Hf2ZrTiGe4O16 (Pmm2, No. 25)
functional: LDA
remark: doubtful: it includes the strain energy of another functional's geometry
formation energy referenced to the Imm2 phases of HfTiGe2O8 and HfZrGe2O8: 5.316 meV atom⁻¹